Formula  Space group  Theory  Incompressibility [GPa]
PtRu7W2  P3m1  SevenNet-0 (machine-learned potential)  292
fluorite-type Ga2Au  -  PET-OMAD-S (machine-learned potential)  84